Simulation summary

formula; space group; system; functional; remark; electronic mean free path at T = 300 K [nm]
GeSi2C2Sn; No. 156; +3.6% shear strain between [1-100] and [11-20]; GGA-PBEsol; -; 9.457
Ba2Sb; No. 225; -; r²SCAN; -; 7.040
Pd2InAl; Fm-3m; -; r²SCAN; -; 11.38
BaSrMg; F-43m; -; r²SCAN; -; 2.466
HfZnNiAl; No. 216; -; r²SCAN; -; 4.624
ZrAuZn2; No. 225; -; r²SCAN; -; 3.228
TiZrZn2; Fm-3m; -; r²SCAN; doubtful; 17.95
Li3Ga; No. 225; on the lattice of Li3Au; GGA-PBEsol; -; 7.098
MoNi3; No. 47; -; r²SCAN; -; 5.184
TiNbSi2; No. 71; on the lattice of TiVSi2; GGA-PBEsol; -; 5.423
CaCuAg; No. 74; -; r²SCAN; -; 8.371
HfGe; No. 225; -; GGA-PBEsol; -; 10.47
SrAg2Y; No. 225; -; r²SCAN; -; 6.070
MgTi2Zn; P4mm; -; GGA-PBEsol; doubtful; 1.756
SrAuSn; No. 194; on the lattice of BaAuSn; GGA-PBEsol; -; 1.779
SrAl2Y; No. 225; -; r²SCAN; -; 5.555
Ca3InO; No. 221; -; GGA-PBEsol; doubtful; 3.423
ZrCuZn2; F-43m; on the lattice of ZrAuZn2; GGA-PBEsol; -; 4.645
MgYAgCu; No. 216; -; r²SCAN; -; 4.205
L21 YCu2In; -; -; GGA-PBEsol; -; 9.274
MoPdZn2; No. 123; -; GGA-PBEsol; doubtful; 6.535
AuTe2S; No. 8; -; r²SCAN; -; 4.219
Sr2CaZn; No. 99; -; GGA-PBEsol; doubtful; 9.577
SrPtAs; No. 187; -; GGA-PBEsol; -; 4.169
Ti3NbC2N2; P4mm; on the lattice of Ti3VC2N2; r²SCAN; -; 4.375
rutile-type RuO2; -; +1% uniaxial strain along [100]; r²SCAN; -; 5.415